Calculated properties

r2SCAN gives an O atom (bonded to 3 In and 1 Zn; 2.76 Å from the defect) at an O vacancy (charge 0; the missing O was bonded to 3 In; nearest metals In at 1.8 Å, In at 2.3 Å, In at 2.3 Å, Ga at 3.6 Å and Zn at 3.6 Å) in low-density a-InGaZnO4 model with ρ = 5.53 g·cm⁻³ (remark: not checked against measurements; a learned potential made the glass; with the core hole its sign may differ) an initial-state oxygen 1s core-electron binding energy minus its mean value in the film without defects of -0.06 eV and a change in the atom's initial-state O 1s binding energy on introducing the defect of 0.52 eV.